Computed values

α-quartz SiO2 (P3221), interstitial N, net spin 1 μB at charge -2 and 0 μB at charge -3, in a metastable form at charge -2 | DFT-HSE06 (remark: one charge is never the lowest (negative U); an unsure charge correction; one vibration describes it poorly; such values missed their lab check) | Huang–Rhys factor S for relaxation in charge state -2 from the geometry of charge state -3 45 | effective phonon frequency ħΩ for charge state -2 in the -2/-3 configuration coordinate diagram 32 meV | Huang–Rhys factor S for relaxation in charge state -3 from the geometry of charge state -2 91 | effective phonon frequency ħΩ for charge state -3 in the -2/-3 configuration coordinate diagram 24 meV | full width at half maximum of the emission band at 0 K for hole capture at charge -3 0.51 eV